First-principles data

At the r2SCAN level, a Zn atom (bonded to 4 O; 3.42 Å from the defect) at an O vacancy (charge 0; the missing O was bonded to 1 Ga and 2 Zn; nearest metals Zn at 1.5 Å, Ga at 1.6 Å, Zn at 1.8 Å, Zn at 3.4 Å and In at 3.6 Å) in amorphous In-Ga-Zn oxide (In:Ga:Zn = 1:1:4) (remark: such values missed their lab check; a learned potential made the glass) shows a ⁶⁷Zn NQCC (C_Q) of -13.4 MHz and a quadrupole asymmetry parameter η of 0.89.
According to HSE06 on r2SCAN geometries, a Zn atom (bonded to 4 O; 3.92 Å from the defect) at an O vacancy (charge +2; the missing O was bonded to 2 In and 2 Zn; nearest metals In at 2.2 Å, In at 2.4 Å, Zn at 2.7 Å, Zn at 2.9 Å and Zn at 3.1 Å) in amorphous InGaZnO4 generated with a cooling rate of 270 K/ps (remark: such values missed their lab check; a learned potential made the glass) has a ⁶⁷Zn NQCC (C_Q) of 30.5 MHz.
At the LAK on r2SCAN geometries level, a Zn atom (bonded to 4 O at 1.91 to 2.08 Å) in amorphous In-Ga-Zn-O (In:Ga:Zn = 3:1:2) (defect-free, quenched sample 6) (remark: such values missed their lab check; a learned potential made the glass) shows a ⁶⁷Zn NQCC (C_Q) of -21.1 MHz.
According to r2SCAN, a Zn atom (bonded to 4 O; 3.96 Å from the defect) at an O vacancy holding one H (charge -1; as H on metal; the missing O was bonded to 4 Zn; nearest metals Zn at 1.8 Å, Zn at 1.9 Å, Zn at 2.2 Å, Zn at 2.8 Å and Zn at 3.4 Å) in amorphous In-Zn oxide (In:Zn = 1:5) (remark: such values missed their lab check; a learned potential made the glass; it may ionize in a larger cell; metals trap two of the electrons, and in HSE06 such forms are almost never as stable as charge +1) has a ⁶⁷Zn NQCC (C_Q) of -22.4 MHz and a quadrupole asymmetry parameter η of 0.76.
At the HSE06 on r2SCAN geometries level, a Zn atom (bonded to 4 O and 1 H; to 4 O without the defect; 2.21 Å from the defect) at interstitial H (charge -1; as H on metal; nearest metals In at 1.8 Å, Zn at 2.2 Å, Zn at 2.5 Å, Zn at 3.2 Å and In at 3.3 Å) in amorphous In-Ga-Zn-O (In:Ga:Zn = 5:1:6) (remark: such values missed their lab check; a learned potential made the glass; usually not the lowest form at this charge; the sign means little, as η is near 1) shows a ⁶⁷Zn NQCC (C_Q) of 24.0 MHz.
At the LAK on r2SCAN geometries level, a Zn atom (bonded to 4 O at 1.95 to 2.14 Å) in amorphous In-Ga-Zn oxide (In:Ga:Zn = 2:1:1) (defect-free, quenched sample 6) (remark: such values missed their lab check; a learned potential made the glass) shows a ⁶⁷Zn NQCC (C_Q) of -13.4 MHz.
According to HSE06 on r2SCAN geometries, a Zn atom (bonded to 5 O; 3.76 Å from the defect) at an O vacancy (charge +2; the missing O was bonded to 1 In and 3 Zn; nearest metals Zn at 1.9 Å, In at 2.6 Å, Zn at 2.7 Å, Zn at 2.7 Å and Zn at 3.1 Å) in amorphous In-Zn-O with In:Zn = 1:3 (remark: such values missed their lab check; a learned potential made the glass) has a ⁶⁷Zn NQCC (C_Q) of 14.2 MHz.
According to LAK on r2SCAN geometries, a Zn atom (bonded to 4 O; 3.84 Å from the defect) at interstitial H (charge +1; as a hydroxyl; nearest metals Zn at 2.3 Å, In at 2.6 Å, In at 2.7 Å, In at 2.8 Å and In at 2.9 Å) in amorphous In-Ga-Zn-O (In:Ga:Zn = 5:1:3) (remark: such values missed their lab check; a learned potential made the glass; the sign means little, as η is near 1) has a ⁶⁷Zn NQCC (C_Q) of 23.5 MHz.
At the r2SCAN with semicore states level, a Zn atom (bonded to 4 O at 1.94 to 2.15 Å) in amorphous In-Ga-Zn-O (In:Ga:Zn = 10:1:1) (defect-free, quenched sample 2) (remark: such values missed their lab check; a learned potential made the glass) shows a ⁶⁷Zn NQCC (C_Q) of 39.6 MHz.
According to HSE06 on r2SCAN geometries, a Zn atom (bonded to 5 O; 3.76 Å from the defect) at interstitial H (charge -1; as H on metal; nearest metals Ga at 1.6 Å, Zn at 2.4 Å, Ga at 3.0 Å, Ga at 3.2 Å and Zn at 3.3 Å) in amorphous Ga-Zn-O with Ga:Zn = 1:1 (remark: such values missed their lab check; a learned potential made the glass; usually not the lowest form at this charge) has a ⁶⁷Zn NQCC (C_Q) of 25.5 MHz.
According to HSE06 on r2SCAN geometries, a Zn atom (bonded to 4 O; 2.69 Å from the defect) at interstitial H (charge +1; as a hydroxyl; nearest metals Ga at 2.5 Å, Zn at 2.6 Å, Zn at 2.6 Å, Zn at 2.7 Å and Zn at 2.7 Å) in amorphous In-Ga-Zn-O (In:Ga:Zn = 1:3:2) (remark: such values missed their lab check; a learned potential made the glass) has a ⁶⁷Zn NQCC (C_Q) of -12.8 MHz.
At the LAK on r2SCAN geometries level, a Zn atom (bonded to 5 O; to 4 O without the defect; 3.06 Å from the defect) at interstitial H (charge -1; as H on metal; nearest metals Ga at 1.6 Å, In at 1.9 Å, Ga at 2.7 Å, Zn at 3.1 Å and Ga at 3.2 Å) in amorphous In-Ga-Zn-O (In:Ga:Zn = 2:2:1) (remark: such values missed their lab check; a learned potential made the glass; usually not the lowest form at this charge) shows a ⁶⁷Zn NQCC (C_Q) of 22.9 MHz.
At the LAK on r2SCAN geometries level, a Zn atom (bonded to 4 O; 2.28 Å from the defect) at interstitial H (charge -1; as H on metal; nearest metals Zn at 1.6 Å, Ga at 1.9 Å, Zn at 2.3 Å, Ga at 2.8 Å and Ga at 3.0 Å) in amorphous In-Ga-Zn oxide (In:Ga:Zn = 2:3:1) (remark: such values missed their lab check; a learned potential made the glass; usually not the lowest form at this charge) shows a ⁶⁷Zn NQCC (C_Q) of 26.9 MHz.
According to r2SCAN, a Zn atom (bonded to 4 O; 3.21 Å from the defect) at an O vacancy (charge +2; the missing O was bonded to 3 In and 1 Zn; nearest metals In at 2.4 Å, In at 2.4 Å, In at 2.5 Å, Zn at 2.5 Å and Zn at 3.2 Å) in amorphous In-Ga-Zn-O (In:Ga:Zn = 4:1:1) (remark: such values missed their lab check; a learned potential made the glass) has a ⁶⁷Zn NQCC (C_Q) of -13.8 MHz and a quadrupole asymmetry parameter η of 0.77.
At the HSE06 on r2SCAN geometries level, a Zn atom (bonded to 3 O; to 4 O without the defect; 1.86 Å from the defect) at an O vacancy (charge 0; the missing O was bonded to 1 In, 1 Ga and 1 Zn; nearest metals In at 1.4 Å, Zn at 1.9 Å, Zn at 2.7 Å, Ga at 3.1 Å and In at 3.4 Å) in amorphous In-Ga-Zn-O (In:Ga:Zn = 4:2:3) (remark: such values missed their lab check; a learned potential made the glass; the sign means little, as η is near 1) shows a ⁶⁷Zn NQCC (C_Q) of 18.5 MHz.
At the LAK on r2SCAN geometries level, a Zn atom (bonded to 4 O; 2.47 Å from the defect) at an O vacancy holding two H (charge +2; as one H on metal and a hydroxyl; the missing O was bonded to 1 Ga and 3 Zn; nearest metals Ga at 1.8 Å, Zn at 2.1 Å, Zn at 2.3 Å, Zn at 2.8 Å and Zn at 3.3 Å) in amorphous In-Ga-Zn-O (In:Ga:Zn = 1:3:6) (remark: such values missed their lab check; a learned potential made the glass; the structure isn't a minimum in HSE06) shows a ⁶⁷Zn NQCC (C_Q) of -28.7 MHz.
According to HSE06 on r2SCAN geometries, a Zn atom (bonded to 4 O; 3.42 Å from the defect) at an O vacancy (charge 0; the missing O was bonded to 4 Zn; nearest metals Zn at 1.5 Å, Zn at 1.7 Å, Zn at 2.0 Å, Zn at 2.1 Å and Zn at 2.8 Å) in amorphous Ga-Zn oxide (Ga:Zn = 1:5) (remark: such values missed their lab check; a learned potential made the glass) has a ⁶⁷Zn NQCC (C_Q) of -23.5 MHz.
According to LAK on r2SCAN geometries, a Zn atom (bonded to 4 O; 3.95 Å from the defect) at interstitial H (charge +1; as a hydroxyl; nearest metals Zn at 2.3 Å, In at 2.6 Å, In at 2.8 Å, Ga at 2.8 Å and Zn at 3.3 Å) in amorphous In-Ga-Zn-O (In:Ga:Zn = 1:1:2) (remark: such values missed their lab check; a learned potential made the glass) has a ⁶⁷Zn NQCC (C_Q) of 21.1 MHz.
At the HSE06 on r2SCAN geometries level, a Zn atom (bonded to 4 O; 3.42 Å from the defect) at an O vacancy (charge +2; the missing O was bonded to 3 In; nearest metals In at 2.5 Å, In at 2.5 Å, In at 2.5 Å, In at 3.3 Å and Zn at 3.4 Å) in amorphous In-Ga-Zn-O (In:Ga:Zn = 2:1:2) (remark: such values missed their lab check; a learned potential made the glass; includes a lasting rearrangement of the glass) shows a ⁶⁷Zn NQCC (C_Q) of 13.5 MHz.
According to r2SCAN, a Zn atom (bonded to 4 O; 3.56 Å from the defect) at an O vacancy holding two H (charge +2; as one H on metal and a hydroxyl; the missing O was bonded to 4 In and 1 Zn; nearest metals Zn at 2.0 Å, In at 2.3 Å, In at 2.6 Å, In at 2.7 Å and In at 2.8 Å) in amorphous In-Zn-O with In:Zn = 5:1 (remark: such values missed their lab check; a learned potential made the glass) has a ⁶⁷Zn NQCC (C_Q) of 18.4 MHz and a quadrupole asymmetry parameter η of 0.73.
According to HSE06 on r2SCAN geometries, a Zn atom (neighbours O at 1.90, 1.98 and 2.15 Å; H at 1.62 Å; nearest metal Ga at 2.63 Å; 1.62 Å from the defect) at an O vacancy holding one H (charge -1; as H on metal; the missing O was bonded to 2 In, 1 Ga and 1 Zn; nearest metals In at 2.1 Å, Zn at 2.1 Å, Ga at 2.1 Å, In at 2.2 Å and Zn at 3.3 Å) in amorphous In-Ga-Zn-O (In:Ga:Zn = 2:1:3) (remark: such values missed their lab check; a learned potential made the glass; metals trap two of the electrons, and in HSE06 such forms are almost never as stable as charge +1; includes a lasting rearrangement of the glass) has a ⁶⁷Zn NQCC (C_Q) of 27.3 MHz and a quadrupole asymmetry parameter η of 0.52.
At the r2SCAN with semicore states level, a Zn atom (bonded to 4 O at 1.92 to 2.05 Å) (the lower in coupling of 2 such) in amorphous In-Zn oxide (In:Zn = 1:1) (defect-free, quenched sample 2) (remark: such values missed their lab check; a learned potential made the glass) shows a ⁶⁷Zn NQCC (C_Q) of -22.7 MHz.